Relaxed structures from a DFT study of these cases:
- C on O's site with added H near the interface of amorphous HfO2 on amorphous InGaZn4O7
- C on O's site near the interface of amorphous HfO2 on amorphous InGaZn4O7

They can include metastable forms and reference structures, such as a clean host or a free molecule. Learned potentials proposed many of the starting structures, and made any amorphous part.

A periodic cell (CGa11HHf40In11O156Zn44, charge +3), relaxed in r2SCAN:
264
Lattice="11 0 0 0 11 0 0 0 26.5684" pbc="T T T"
O 4.391 8.585 0.125
O 0.004 7.12 0.533
O 2.96 6.463 0.644
O 9.732 9.462 0.82
In 1.421 2.526 0.86
O 6.788 8.888 0.908
Zn 7.371 7.039 1.092
O 1.927 9.993 1.103
Zn 0.073 10.8 1.138
O 6.195 5.492 1.278
Zn 5.957 1.759 1.365
Zn 2.899 8.342 1.441
O 1.304 4.479 1.481
O 5.261 10.934 1.496
In 7.981 10.453 1.572
Zn 4.452 5.98 1.939
Zn 3.4 0.088 2.027
O 10.866 1.534 2.078
Zn 10.182 7.872 2.147
O 7.829 1.4 2.259
O 2.618 1.812 2.442
O 5.404 3.181 2.514
Zn 5.551 9.11 2.516
O 8.93 4.088 2.641
Zn 6.939 4.307 2.656
Ga 9.296 2.324 2.801
O 8.452 7.223 2.769
O 4.223 7.781 2.85
Zn 1.52 5.182 3.217
O 3.501 5.391 3.59
O 0.147 6.517 3.613
O 7.072 9.925 3.575
Zn 1.006 1.806 3.745
In 3.753 3.171 3.692
O 10.291 9.203 3.872
O 4.017 10.564 3.88
In 9.08 5.665 4.089
Zn 5.806 0.212 4.377
O 1.743 3.498 4.405
Zn 8.223 8.636 4.411
O 9.951 1.854 4.542
O 7.131 4.82 4.569
Ga 3.63 7.039 4.583
O 2.22 8.388 4.605
Ga 0.429 7.971 4.72
Zn 10.114 10.928 4.758
O 5.012 2.033 5.036
Ga 2.804 10.079 5.113
O 1.332 0.335 5.154
Zn 6.382 3.319 5.455
O 8.281 7.167 5.648
O 5.071 7.412 5.676
Zn 1.075 4.643 5.867
O 10.081 4.96 5.852
Zn 6.546 6.153 5.962
Zn 9.593 3.067 6.112
O 2.41 6.048 6.15
O 8.939 10.352 6.189
O 6.092 10.864 6.383
O 0.083 7.886 6.514
Ga 1.192 1.381 6.705
Zn 4.635 1.223 6.755
O 7.824 2.417 6.753
O 5.5 4.562 6.814
Zn 5.427 8.978 6.771
O 3.533 9.806 6.798
Ga 7.748 0.515 6.965
O 0.473 3.034 6.954
Zn 3.834 5.322 7.325
In 9.512 6.562 7.297
Zn 10.347 9.533 7.362
Zn 1.92 7.41 7.531
O 2.82 1.243 7.597
O 0.024 0.366 7.724
O 7.781 5.558 8.061
O 5.285 2.096 8.419
In 6.706 3.695 8.372
O 6.399 8.372 8.42
Ga 2.722 10.429 8.417
O 3.629 6.866 8.596
O 1.562 8.969 8.605
Zn 0.684 4.046 8.701
O 7.664 0.291 8.831
O 2.647 4.248 8.77
O 10.854 5.799 8.805
O 9.613 8.4 8.831
Zn 3.418 2.518 9.089
Zn 5.71 0.475 9.396
Ga 0.14 1.018 9.448
Zn 4.576 8.303 9.52
In 6.775 6.428 9.641
In 7.929 9.326 9.575
O 4.211 10.23 9.608
O 1.764 0.249 9.906
O 10.877 2.728 9.851
O 5.437 4.79 9.988
O 7.612 3.35 10.315
In 3.455 5.539 10.287
In 0.412 9.328 10.294
O 9.999 10.921 10.428
Zn 8.182 1.512 10.513
Ga 10.258 6.263 10.47
O 3.754 2.041 10.934
O 5.982 7.81 10.932
O 8.44 6.431 11.034
O 6.37 0.965 11.156
Zn 5.673 2.861 11.154
O 3.353 7.421 11.332
O 0.111 7.609 11.376
In 3.321 10.996 11.527
Zn 8.435 4.489 11.692
O 10.498 4.84 11.71
O 8.042 9.483 11.659
Zn 10.739 2.888 11.766
O 3.098 4.608 12.099
O 1.576 9.925 12.207
O 9.086 1.899 12.346
Zn 6.406 10.425 12.324
Zn 9.322 10.905 12.299
Zn 2.656 2.717 12.426
Ga 4.855 7.762 12.369
Zn 1.842 8.014 12.368
Zn 8.354 7.767 12.644
O 4.678 9.6 12.644
H 4.554 4.061 12.704
O 0.919 2.025 12.997
O 5.346 3.55 13.057
Zn 0.068 5.822 13.289
O 3.724 0.925 13.481
O 8.174 4.38 13.645
O 5.306 6.631 13.74
O 1.635 6.854 13.834
Zn 0.832 10.86 13.804
Zn 2.953 5.304 13.858
O 9.854 10.161 13.947
O 7.045 0.19 13.999
O 9.534 6.907 14.033
Ga 8.447 2.526 14.055
Zn 6.329 4.977 14.096
O 7.37 8.515 14.268
O 2.824 3.304 14.47
Zn 4.065 10.335 14.535
C 6.905 1.458 14.665
Hf 4.653 2.241 14.794
O 10.825 4.509 14.762
Zn 10.593 8.409 14.76
Hf 0.83 2.72 14.987
O 1.35 9.361 15.131
O 4.081 8.578 15.227
Hf 8.19 10.004 15.299
O 9.777 2.144 15.392
O 1.107 0.816 15.519
Hf 9.174 5.395 15.512
Hf 5.895 7.723 15.532
O 3.134 5.822 15.687
O 7.106 6.031 15.719
Hf 2.249 7.646 15.777
O 5.074 3.859 16.009
O 4.622 0.702 16.1
O 7.355 1.024 16.069
O 8.077 3.852 16.332
O 0.368 7.133 16.296
O 9.711 9.231 16.443
O 6.599 9.437 16.54
O 1.601 3.317 16.814
Hf 3.239 4.489 17.137
Hf 1.072 10.47 17.056
Hf 8.822 2.119 17.283
O 5.199 6.818 17.262
Hf 6.483 4.815 17.437
Hf 5.895 0.129 17.542
O 9.445 5.89 17.505
O 2.455 8.771 17.524
O 10.427 0.784 17.89
Hf 10.287 7.7 17.868
O 2.116 0.771 18.027
O 2.77 6.091 18.308
O 10.137 3.314 18.363
O 7.759 0.545 18.516
Hf 0.935 2.272 18.526
O 4.804 4.191 18.466
O 7.533 3.25 18.631
Hf 4.003 7.788 18.569
O 0.126 9.467 18.726
O 4.828 9.802 18.655
O 8.619 8.595 18.797
O 7.319 5.878 18.957
O 5.223 1.467 19.129
O 2.309 3.72 19.198
Hf 9.007 4.768 19.372
O 0.472 7.038 19.45
Hf 9.384 10.485 19.505
O 5.534 7.513 19.9
Hf 4.164 3.162 20.105
Hf 1.784 5.558 20.135
Hf 7.586 7.657 20.237
O 2.453 10.313 20.288
Hf 7.199 1.98 20.417
Hf 4.406 10.87 20.363
O 0.806 1.905 20.513
O 2.92 7.53 20.452
Hf 1.131 8.783 20.477
O 9.095 1.243 20.58
O 10.877 4.611 20.637
O 8.995 6.38 20.793
O 8.473 3.705 21.021
O 10.881 10.362 21.028
O 5.862 3.42 21.055
O 8.445 9.512 21.142
O 6.294 0.29 21.153
O 3.475 1.51 21.206
O 3.521 4.889 21.153
Hf 10.23 2.655 21.552
Hf 4.728 7.431 21.765
Hf 1.7 0.542 21.868
O 4.661 9.494 21.871
O 10.833 7.914 22.075
O 6.746 8.035 22.155
O 1.391 5.929 22.259
Hf 10.191 5.837 22.386
O 1.748 9.463 22.507
O 5.773 5.881 22.622
O 7.455 2.187 22.682
Hf 6.539 10.066 22.747
Hf 9.872 9.802 22.802
O 10.907 1.133 22.864
Hf 6.703 4.068 22.868
O 1.873 3.158 23.02
O 10.368 3.871 23.184
Hf 3.042 4.668 23.153
O 8.323 5.515 23.327
O 3.489 7.149 23.329
Hf 1.459 7.718 23.469
O 8.295 10.833 23.519
O 4.71 3.496 23.61
O 8.811 8.298 23.828
O 2.302 0.721 23.878
Hf 7.135 7.049 24.099
O 5.705 0.437 24.157
Hf 0.597 2.347 24.488
O 10.943 6.634 24.494
O 5.964 8.774 24.473
Hf 7.722 1.478 24.64
O 0.011 9.509 24.563
Hf 4.095 1.873 24.786
O 7.338 3.629 24.879
Zn 9.262 4.07 24.917
O 2.507 5.568 24.903
O 9.559 2.006 24.985
O 5.629 6.08 25.239
O 2.23 8.386 25.224
Hf 1.948 10.386 25.437
Hf 3.934 7.111 25.45
O 2.474 2.759 25.622
Hf 9.875 8.065 25.62
O 0.071 3.98 25.765
O 3.773 0.092 25.875
O 8.239 6.928 25.894
O 0.736 0.874 26.117
Hf 5.602 10.105 26.055
O 5.332 2.51 26.208
Zn 6.002 4.371 26.188
O 7.326 0.273 26.257
Hf 1.115 5.614 26.398

A periodic cell (CGa11HHf40In11O156Zn44, charge +3), relaxed in r2SCAN:
264
Lattice="11 0 0 0 11 0 0 0 26.5684" pbc="T T T"
O 4.386 8.631 0.167
O 10.966 7.131 0.54
O 2.987 6.474 0.633
O 9.732 9.51 0.83
In 1.485 2.519 0.862
O 6.78 8.975 0.916
Zn 0.179 10.788 1.044
Zn 7.369 7.127 1.119
O 6.209 5.572 1.291
Zn 5.94 1.818 1.427
O 5.197 0.007 1.519
O 1.32 4.483 1.5
Zn 2.872 8.368 1.467
O 1.885 9.977 1.467
In 8.005 10.518 1.565
Zn 4.453 6.005 1.949
O 10.88 1.572 2.007
Zn 3.349 0.07 2.143
Zn 10.198 7.942 2.169
O 7.826 1.457 2.269
O 2.648 1.865 2.478
O 5.401 3.286 2.524
Zn 5.562 9.148 2.527
Ga 9.322 2.377 2.745
O 8.924 4.14 2.664
Zn 6.949 4.385 2.671
O 8.456 7.284 2.782
O 4.264 7.798 2.859
Zn 1.505 5.175 3.252
O 3.487 5.422 3.601
O 7.075 9.974 3.568
Zn 1.01 1.859 3.71
In 3.765 3.225 3.722
O 0.137 6.495 3.654
O 10.324 9.168 3.865
O 4.044 10.574 3.984
In 9.073 5.726 4.108
Zn 5.834 0.261 4.367
Zn 8.251 8.716 4.449
O 9.988 1.887 4.48
O 1.755 3.516 4.472
O 7.111 4.927 4.588
Ga 3.668 7.061 4.569
O 2.224 8.35 4.574
Zn 10.207 10.947 4.615
Ga 0.438 7.945 4.756
O 5.077 2.074 4.99
O 1.308 0.312 5.078
Ga 2.773 10.04 5.126
Zn 6.395 3.401 5.438
O 8.303 7.218 5.683
O 5.066 7.44 5.71
Zn 1.056 4.654 5.931
O 10.073 4.967 5.876
Zn 6.541 6.197 6.042
O 8.935 10.4 5.979
Zn 9.571 3.075 6.054
O 2.393 6.066 6.217
O 6.083 10.891 6.415
Ga 1.209 1.335 6.64
O 0.118 7.933 6.569
Zn 4.7 1.33 6.721
O 7.783 2.482 6.671
Zn 5.405 9.04 6.734
Ga 7.783 0.577 6.844
O 5.407 4.572 6.829
O 3.336 9.557 6.846
O 0.408 2.932 6.956
In 9.493 6.55 7.322
Zn 10.162 9.566 7.258
O 2.888 1.191 7.412
Zn 3.722 5.255 7.407
Zn 2.082 7.621 7.435
O 0.35 0.099 7.754
O 7.647 5.603 8.06
O 5.254 2.131 8.406
In 6.604 3.746 8.395
O 6.388 8.425 8.393
Ga 2.625 10.489 8.407
O 8.363 0.34 8.553
Zn 0.567 3.833 8.742
O 2.542 4.123 8.81
O 10.655 5.549 8.814
O 3.572 6.806 8.763
O 9.503 8.37 8.758
O 1.741 8.91 8.87
Zn 3.244 2.361 9.159
Zn 4.558 8.375 9.361
Ga 0.184 0.83 9.464
In 7.849 9.505 9.54
Zn 5.466 0.744 9.647
O 4.15 10.259 9.554
In 6.703 6.527 9.668
O 10.533 2.486 9.814
O 1.992 0.757 9.858
Zn 8.3 1.478 10.145
O 5.355 4.859 10.095
In 0.175 8.849 10.135
O 7.381 3.181 10.389
In 3.312 5.461 10.37
O 10.209 10.63 10.446
Ga 10.141 5.922 10.504
O 6.854 0.075 10.668
O 4.13 1.949 10.944
O 5.693 7.845 10.875
O 8.334 6.169 11.012
Zn 5.536 3.29 11.322
O 0.237 7.175 11.296
In 3.365 10.874 11.49
Zn 8.29 4.277 11.732
O 8.228 8.99 11.665
Zn 10.697 2.666 11.751
O 10.319 4.562 11.782
O 2.379 4.372 11.883
O 1.655 9.744 11.954
O 8.956 1.536 12.126
O 3.458 6.761 12.178
Zn 9.449 10.465 12.206
Zn 2.643 2.523 12.336
Zn 1.88 7.908 12.323
Zn 6.622 10.034 12.278
H 6.947 1.75 12.53
Ga 4.937 7.772 12.572
Zn 8.145 7.363 12.708
O 4.786 9.651 12.675
O 0.846 1.838 12.999
C 7.862 1.477 13.062
Zn 0.003 5.648 13.249
O 5.396 3.436 13.297
O 3.531 0.886 13.414
O 7.749 0.157 13.506
O 6.305 6.91 13.498
Zn 2.813 5.251 13.551
O 8.143 4.397 13.67
Zn 1.127 10.828 13.669
O 10.298 9.989 13.844
O 1.306 6.981 13.897
Zn 6.285 5.005 14.021
O 9.47 6.812 14.076
O 2.688 3.223 14.382
Ga 8.315 2.706 14.531
Zn 10.763 8.238 14.59
Zn 3.96 10.225 14.581
Hf 4.418 2.34 14.708
O 10.692 4.349 14.775
O 4.348 8.192 14.799
Hf 0.768 2.611 14.997
O 7.725 8.874 15.031
O 2.034 9.53 14.963
Hf 8.823 10.45 15.292
O 9.719 1.802 15.444
O 3.067 5.69 15.414
Hf 9.133 5.405 15.517
O 1.118 0.77 15.557
Hf 6.14 7.759 15.628
Hf 2.463 7.609 15.653
O 7.115 5.922 15.77
O 4.757 0.655 15.906
O 4.945 3.742 16.096
O 8.032 3.641 16.187
O 7.536 0.663 16.334
O 0.56 7.497 16.308
O 10.197 9.615 16.51
O 1.622 3.316 16.757
O 5.889 9.152 17.04
Hf 1.277 10.367 16.977
Hf 3.215 4.591 17.119
O 5.148 6.627 17.15
O 2.751 8.86 17.322
O 9.563 6.022 17.389
Hf 8.737 2.028 17.469
Hf 6.422 4.805 17.477
Hf 5.851 0.106 17.554
Hf 10.374 7.853 17.861
O 2.064 0.784 18.069
O 10.331 0.892 18.11
O 2.758 6.252 18.176
O 10.125 3.421 18.272
Hf 4.243 7.954 18.415
Hf 0.92 2.327 18.501
O 4.765 4.331 18.506
O 7.512 3.308 18.612
O 8.708 8.729 18.744
O 7.673 0.603 18.79
O 7.397 5.949 18.84
O 0.309 9.543 18.78
O 4.68 9.993 18.885
O 2.293 3.834 19.142
O 5.197 1.574 19.18
Hf 9.058 4.858 19.341
O 0.467 7.128 19.436
Hf 9.457 10.601 19.579
O 5.634 7.604 19.856
Hf 4.172 3.257 20.109
Hf 1.814 5.671 20.072
Hf 7.651 7.804 20.238
O 2.959 7.65 20.379
Hf 4.402 0.03 20.512
O 0.773 2.033 20.503
Hf 7.207 2.038 20.493
Hf 1.167 8.852 20.507
O 2.45 10.395 20.521
O 10.888 4.726 20.618
O 9.111 1.302 20.704
O 8.999 6.483 20.794
O 8.514 3.773 20.927
O 5.859 3.505 21.094
O 3.512 5.005 21.137
O 8.492 9.551 21.148
O 10.93 10.438 21.107
O 3.408 1.697 21.215
O 6.264 0.424 21.315
Hf 10.223 2.79 21.574
Hf 4.723 7.506 21.708
Hf 1.654 0.729 21.872
O 4.658 9.553 21.939
O 10.925 8.044 22.096
O 1.395 6.037 22.215
O 6.741 8.111 22.154
Hf 10.172 5.946 22.41
O 5.731 5.961 22.6
O 7.51 2.345 22.717
Hf 6.49 10.121 22.846
O 10.888 1.264 22.912
O 1.725 9.711 22.944
Hf 9.863 9.879 22.856
O 1.751 3.346 22.974
Hf 6.59 4.142 22.954
Hf 2.996 4.773 23.13
O 10.308 4.012 23.197
O 8.265 5.573 23.336
O 3.511 7.277 23.313
Hf 1.477 7.718 23.535
O 8.27 10.914 23.53
O 4.642 3.565 23.637
O 2.381 1.034 23.79
O 8.8 8.334 23.801
Hf 7.102 7.117 24.09
O 5.691 0.546 24.211
Hf 0.576 2.51 24.51
O 10.894 6.717 24.458
O 5.941 8.852 24.524
Hf 7.74 1.554 24.67
O 10.847 9.638 24.68
O 2.405 5.751 24.83
Hf 4.082 1.95 24.856
O 7.283 3.682 24.943
Zn 9.198 4.187 24.93
O 9.558 2.111 25.037
Hf 1.883 10.462 25.008
O 5.589 6.116 25.215
O 2.181 8.452 25.296
Hf 3.929 7.205 25.461
O 2.446 2.944 25.622
Hf 9.836 8.115 25.653
O 3.667 0.088 25.793
O 0.013 4.107 25.764
O 8.185 6.999 25.892
O 0.827 0.898 26.026
Hf 5.54 10.196 26.112
O 7.295 0.359 26.28
O 5.263 2.594 26.301
Zn 5.976 4.441 26.25
Hf 1.121 5.652 26.447

A periodic cell (CGa11HHf40In11O156Zn44, charge +1), relaxed in r2SCAN:
264
Lattice="11 0 0 0 11 0 0 0 26.5684" pbc="T T T"
O 4.391 8.627 0.161
O 10.953 7.125 0.541
O 2.965 6.487 0.662
O 9.734 9.509 0.838
In 1.476 2.514 0.855
O 6.786 8.983 0.919
Zn 7.362 7.13 1.119
Zn 0.187 10.781 1.055
O 6.2 5.571 1.296
Zn 5.934 1.812 1.419
O 5.185 0.005 1.502
O 1.3 4.481 1.49
Zn 2.876 8.38 1.472
O 1.876 9.974 1.546
In 8.014 10.525 1.573
O 10.882 1.576 2.016
Zn 4.46 6.044 1.963
Zn 3.352 0.084 2.156
Zn 10.203 7.959 2.169
O 7.831 1.465 2.285
O 2.654 1.883 2.475
O 5.433 3.273 2.549
Zn 5.561 9.179 2.53
O 8.936 4.154 2.667
Zn 6.962 4.396 2.673
Ga 9.328 2.388 2.754
O 8.46 7.301 2.775
O 4.27 7.824 2.879
Zn 1.519 5.21 3.222
O 3.498 5.449 3.608
O 0.16 6.547 3.637
O 7.082 9.998 3.572
Zn 1.018 1.885 3.712
In 3.775 3.247 3.717
O 10.316 9.211 3.876
O 4.07 10.61 3.99
In 9.083 5.758 4.101
Zn 5.859 0.298 4.385
O 1.763 3.557 4.444
O 10.002 1.918 4.491
Zn 8.264 8.762 4.467
O 7.122 4.959 4.582
Ga 3.668 7.085 4.604
O 2.238 8.399 4.593
Zn 10.214 10.981 4.666
Ga 0.45 7.996 4.75
O 5.076 2.109 5.006
O 1.329 0.349 5.087
Ga 2.802 10.084 5.141
Zn 6.403 3.434 5.44
O 8.316 7.258 5.673
O 5.09 7.479 5.718
Zn 1.086 4.712 5.905
O 10.095 5.021 5.853
Zn 6.562 6.228 6.048
O 8.947 10.436 6.03
Zn 9.596 3.129 6.061
O 2.426 6.126 6.21
O 6.119 10.94 6.412
Ga 1.221 1.391 6.642
O 0.121 7.975 6.56
Zn 4.718 1.353 6.738
O 7.806 2.534 6.662
Zn 5.443 9.084 6.745
O 5.418 4.615 6.817
Ga 7.808 0.63 6.898
O 0.455 3.014 6.914
O 3.399 9.624 6.85
In 9.513 6.613 7.315
Zn 10.207 9.612 7.314
O 2.896 1.235 7.415
Zn 3.751 5.32 7.431
Zn 2.054 7.655 7.478
O 0.262 0.238 7.733
O 7.673 5.644 8.012
O 5.274 2.16 8.408
In 6.613 3.785 8.391
O 6.437 8.495 8.395
Ga 2.68 10.539 8.417
O 8.31 0.459 8.632
Zn 0.629 3.912 8.707
O 2.599 4.174 8.778
O 10.709 5.622 8.759
O 3.531 6.894 8.786
O 9.53 8.45 8.805
O 1.651 9.042 8.793
Zn 3.266 2.405 9.181
Zn 4.613 8.415 9.372
Ga 0.188 0.923 9.458
In 6.773 6.577 9.638
In 7.884 9.589 9.601
O 4.181 10.299 9.567
Zn 5.491 0.819 9.71
O 2.011 0.789 9.848
O 10.649 2.61 9.785
O 5.369 4.941 9.993
In 0.214 9.002 10.237
Zn 8.293 1.551 10.328
O 7.383 3.275 10.385
In 3.317 5.491 10.377
Ga 10.243 5.998 10.469
O 10.199 10.764 10.483
O 6.868 0.144 10.746
O 4.182 2.005 10.942
O 5.773 7.882 10.857
O 8.427 6.259 10.958
O 0.398 7.216 11.188
Zn 5.556 3.435 11.335
In 3.359 10.909 11.504
Zn 10.832 2.73 11.739
Zn 8.407 4.352 11.665
O 10.418 4.639 11.737
O 8.278 9.137 11.738
O 2.383 4.382 11.876
O 1.653 9.735 11.911
O 9.128 1.774 12.199
O 3.551 6.733 12.19
Zn 1.993 7.89 12.262
Zn 6.6 10.088 12.338
Zn 9.357 10.783 12.268
Zn 2.758 2.542 12.383
Ga 5.01 7.779 12.556
O 4.74 9.633 12.61
H 6.392 1.605 12.684
Zn 8.221 7.441 12.682
O 0.958 1.816 12.98
O 5.125 3.883 13.191
Zn 0.203 5.629 13.226
O 3.575 0.874 13.423
Zn 3.342 5.007 13.526
O 6.406 6.976 13.466
O 8.215 4.283 13.602
Zn 1.071 10.86 13.662
C 6.626 1.468 13.758
O 10.224 10.037 13.82
O 7.24 0.106 13.856
Ga 8.315 2.411 13.863
O 1.275 7.136 13.854
Zn 6.412 5.016 14.012
O 9.513 6.743 13.985
O 2.838 3.162 14.397
Zn 10.679 8.246 14.494
Zn 4.022 10.226 14.557
Hf 4.699 2.154 14.74
O 10.841 4.33 14.733
O 4.403 8.19 14.749
O 2.096 9.656 14.919
Hf 0.987 2.667 14.962
O 9.435 1.701 15.208
O 7.817 8.739 15.185
Hf 8.733 10.462 15.294
Hf 9.186 5.294 15.434
O 3.076 5.708 15.366
Hf 2.489 7.646 15.486
O 0.946 0.823 15.609
Hf 6.18 7.685 15.621
O 7.15 5.881 15.702
O 4.731 0.573 16.012
O 5.041 3.706 16.046
O 0.613 7.709 16.248
O 8.13 3.783 16.273
O 10.154 9.705 16.544
O 7.546 0.486 16.576
O 1.732 3.304 16.802
Hf 1.263 10.306 16.897
Hf 3.313 4.595 17.056
O 5.163 6.491 17.103
O 5.811 9.004 17.112
Hf 8.723 2.085 17.215
O 2.808 8.785 17.24
O 9.659 6.05 17.267
Hf 6.495 4.654 17.419
Hf 5.828 10.979 17.684
Hf 10.359 7.891 17.768
O 1.951 0.718 18.076
O 10.17 3.47 18.12
O 10.16 0.947 18.193
O 2.814 6.168 18.251
Hf 4.281 7.877 18.335
O 7.238 2.858 18.376
Hf 0.873 2.3 18.513
O 4.779 4.211 18.487
O 0.336 9.501 18.728
O 7.51 5.756 18.799
O 8.716 8.62 18.8
O 7.446 0.201 19.032
O 4.646 9.868 18.999
O 5.089 1.462 19.225
O 2.249 3.764 19.257
Hf 9.339 4.981 19.253
O 0.385 7.025 19.37
Hf 9.349 10.567 19.54
O 5.624 7.437 19.848
Hf 4.144 3.211 20.103
Hf 1.832 5.64 20.082
Hf 7.149 1.926 20.324
Hf 7.63 7.72 20.266
O 2.877 7.606 20.442
O 0.583 2.006 20.526
O 8.54 3.622 20.482
Hf 1.119 8.808 20.453
O 2.388 10.358 20.558
Hf 4.34 10.975 20.582
O 10.889 4.725 20.683
O 8.971 1.118 20.781
O 8.967 6.426 20.876
O 5.861 3.384 21.114
O 10.868 10.363 21.079
O 3.308 1.672 21.206
O 3.554 5.012 21.159
O 8.383 9.479 21.225
O 6.144 0.501 21.465
Hf 9.969 2.7 21.609
Hf 4.694 7.399 21.685
Hf 1.555 0.732 21.84
O 4.672 9.453 21.934
O 10.932 7.993 22.081
O 6.699 8.002 22.168
O 1.407 5.991 22.262
Hf 10.2 5.907 22.436
O 5.723 5.873 22.64
O 7.848 2.494 22.681
Hf 9.847 9.846 22.834
Hf 6.531 10.044 22.787
O 10.819 1.187 22.949
O 1.756 3.325 22.994
Hf 6.547 4.059 22.951
O 1.68 9.696 22.967
Hf 2.994 4.74 23.146
O 10.299 3.959 23.188
O 3.526 7.255 23.342
O 8.265 5.497 23.385
Hf 1.493 7.705 23.512
O 8.263 10.886 23.542
O 4.628 3.492 23.629
O 2.334 1.019 23.773
O 8.795 8.277 23.79
Hf 7.091 7.06 24.095
O 5.717 0.563 24.234
Hf 0.558 2.493 24.493
O 10.918 6.704 24.473
O 5.998 8.856 24.527
Hf 7.768 1.515 24.663
O 10.804 9.629 24.688
Hf 4.058 1.9 24.855
Zn 9.15 4.158 24.896
O 2.431 5.707 24.863
O 7.199 3.598 24.955
Hf 1.843 10.443 24.98
O 9.552 2.106 25.103
O 5.573 6.106 25.245
O 2.159 8.433 25.297
Hf 3.91 7.188 25.48
O 2.411 2.913 25.609
Hf 9.828 8.096 25.645
O 10.992 4.11 25.745
O 3.651 0.034 25.756
O 8.179 6.977 25.902
O 0.818 0.873 26.038
Hf 5.552 10.191 26.087
O 7.298 0.381 26.305
Zn 5.923 4.41 26.263
O 5.146 2.597 26.351
Hf 1.097 5.645 26.431
